Computed values

Task: estimate the PBEsol ΔSCF on r2SCAN geometries result for the vacancy-H pair (V_Sb–H_i) in gallium(III) antimonide-I (charge 0, atom: Ga with 3 Sb at 2.61 Å, 3.1 Å from the defect) (remark: such values missed their lab check, which had only other elements; one k-point can split like atoms by about 0.3 eV; less sure, as charge may have moved towards the hole).
Answer: Ga 2p BE shift vs. pristine crystal 0.22 eV

Q: What does r2SCAN ΔSCF give for a Ga atom (with a share of the trapped electrons; neighbours O at 1.85, 1.85 and 1.91 Å; nearest metal Zn at 2.72 Å; 1.6 Å from the defect) at an O vacancy (charge 0; the missing O was bonded to 1 In, 1 Ga and 1 Zn; nearest metals Ga at 1.6 Å, In at 1.6 Å, Zn at 2.0 Å, In at 3.3 Å and Zn at 3.4 Å) in amorphous In-Ga-Zn-O (In:Ga:Zn = 2:1:2) (remark: not checked against measurements; a learned potential made the glass)?
A: The ΔBE(Ga 2p) relative to the Ga mean in the defect-free film is -0.08 eV.

Q: What does r2SCAN ΔSCF give for a Ga atom (with a share of the trapped electrons; neighbours O at 1.90, 1.98 and 2.07 Å; nearest metal Zn at 2.58 Å; 1.57 Å from the defect) at an O vacancy holding one H (charge -1; as H on metal; the missing O was bonded to 1 In, 1 Ga and 1 Zn; nearest metals Ga at 1.6 Å, Zn at 1.7 Å, In at 2.5 Å, Zn at 3.2 Å and Ga at 3.2 Å) in amorphous In-Ga-Zn-O (In:Ga:Zn = 1:2:1) (remark: not checked against measurements; a learned potential made the glass; metals trap two of the electrons, and in HSE06 such forms are almost never as stable as charge +1; without the cell's charged background, about 0.2 eV higher per unit of positive charge)?
A: The ΔBE(Ga 2p) relative to the Ga mean in the defect-free film is -0.51 eV.

Q: What does HSE06 ΔSCF on r2SCAN geometries give for a Ga atom (neighbours O at 1.82, 1.97, 2.06 and 2.09 Å; H at 1.57 Å; nearest metal Ga at 3.12 Å; 1.57 Å from the defect) at an O vacancy holding one H (charge -1; as H on metal; the missing O was bonded to 3 Ga; nearest metals Ga at 1.4 Å, Ga at 1.7 Å, Ga at 2.1 Å, Ga at 3.1 Å and Ga at 3.5 Å) in amorphous Ga2O3 (remark: not checked against measurements; a learned potential made the glass; metals trap two of the electrons; without the cell's charged background, about 0.2 eV higher per unit of positive charge)?
A: The ΔBE(Ga 2p) relative to the Ga mean in the defect-free film is -0.66 eV.